{"formula": "a-InZnO (In:Zn = 1:2)", "case": "Zn atom (neighbours O at 1.94, 1.95 and 1.96 Å; H at 1.78 Å; nearest metal Zn at 3.12 Å; 1.78 Å from the defect) at an O vacancy holding two H (charge 0; as two H on metals; the missing O was bonded to 4 In; nearest metals In at 2.3 Å, In at 2.6 Å, In at 2.6 Å, In at 2.8 Å and Zn at 3.0 Å)", "xc": "LAK ΔSCF on r2SCAN geometries", "remark": "not checked against measurements; a learned potential made the glass", "EB(Zn 2p) − ⟨EB(Zn 2p, defect-free film)⟩ [eV]": 0.05}